Task: estimate the PBE0 result for CdCrF6 (space group R-3) (remark: doubtful).
Answer: calculated maximum bandgap in the neighbourhood of the Fermi energy 3.855 eV